Co2 Ge2 Ni1 (11-20) (space group P-6m2), 7.7 Å thick film by DFT-PBEsol (remark: not the ground state) => surface energy 1.63 J/m²
Au4In2Sb (space group R-3m), (10-11) surface, 9.3 Å film by DFT-HSE06 (remark: doubtful: it includes the strain energy of another functional's geometry) => surface energy 0.35 J/m²
Pt2PdNi6 (space group P42/mnm), (100) surface, 3.8 Å film by DFT-PBEsol => surface energy 2.56 J/m²
Ag2 As2 Ca1 Sr1 (11-20) (space group P-3m1), 6.7 Å thick film by DFT-HSE06 (remark: doubtful: it includes the strain energy of another functional's geometry) => surface energy 0.86 J/m²
Pt2Sn3 (space group R-3c), (10-11) surface, 5.6 Å film by DFT-HSE06 (remark: doubtful: it includes the strain energy of another functional's geometry) => surface energy 0.75 J/m²
F7 Rb1 Tl2 (1 0 0) (space group Cmmm), 6.9 Å thick film by PET-MAD-S 1.6 (machine-learned potential) => surface energy 0.36 J/m²
Bi1 Ca2 F1 (0 0 1) (space group P21/c), 6.9 Å thick film by DFT-HSE06 => surface energy 0.38 J/m²
Fe2 Mn1 Ni3 (1 0 1) (space group P4/mmm), 4.8 Å thick film by DFT-PBEsol => surface energy 2.82 J/m²
Pb3Sn2Se2Te3 (space group C2/m), (100) surface, 12.7 Å film by DFT-r2SCAN => surface energy 0.34 J/m²
Nb1 Pt2 (1 1 0) (space group I4/mmm), 4.8 Å thick film by DFT-HSE06 (remark: doubtful: it includes the strain energy of another functional's geometry) => surface energy 1.87 J/m²
Au1 Pd2 Pt1 (11-20) (space group C2/m), 8.3 Å thick film by DFT-HSE06 (remark: doubtful: it includes the strain energy of another functional's geometry) => surface energy 1.54 J/m²
Al2 Cu3 Hf2 Ni1 (11-20) (space group P3m1), 8.3 Å thick film by DFT-HSE06 (remark: doubtful: it includes the strain energy of another functional's geometry) => surface energy 2.09 J/m²
Ni2 Ti3 (1 1 0) (space group P4/mmm), 4.2 Å thick film by DFT-HSE06 (remark: doubtful: it includes the strain energy of another functional's geometry) => surface energy 1.70 J/m²
SrCuAs (space group P-6m2), (11-20) surface, 8.3 Å film by PET-OMat-S (machine-learned potential) => surface energy 0.81 J/m²
TiRh5Zn2 (space group I4/mmm), (100) surface, 5.9 Å film by MACE-MPA-0 (machine-learned potential) => surface energy 1.99 J/m²
ordered Ba0.5Ca0.5As (11-20) (space group P-6m2), 7.1 Å thick film by HISS+SOC (remark: doubtful: it includes the strain energy of another functional's geometry) => surface energy 0.84 J/m²
As3 B1 Ga4 Sb2 (11-20) (space group R3m), 6.0 Å thick film by DFT-HSE06 (remark: doubtful: it includes the strain energy of another functional's geometry) => surface energy 0.67 J/m²
Al3 Fe4 Ta1 (1 1 0) (space group P4/mmm), 8.3 Å thick film by DFT-PBEsol => surface energy 2.42 J/m²
Al1 In2 Sr2 (1 0 0) (space group C2/m), 10.4 Å thick film by OFR2 (remark: doubtful: it includes the strain energy of another functional's geometry) => surface energy 0.88 J/m²
Rh2 Zn1 (0 0 1) (space group I4/mmm), 5.5 Å thick film by r2SCAN+rVV10 (remark: doubtful: it includes the strain energy of another functional's geometry) => surface energy 3.17 J/m²
Mo1 Pd3 Pt3 (0001) (space group P63/m), 6.7 Å thick film by EAM (force field) => surface energy 1.85 J/m²
Cu1 Pt5 W4 (1 1 0) (space group P4/mmm), 7.7 Å thick film by DFT-r2SCAN => surface energy 2.67 J/m²
Ag3Cu7 (space group P4/mmm), (101) surface, 5.6 Å film by DFT-PBEsol => surface energy 1.59 J/m²
Cu1 Hf4 Zn3 (1 1 0) (space group P4/mmm), 4.6 Å thick film by PET-OMAD-S (machine-learned potential) => surface energy 1.91 J/m²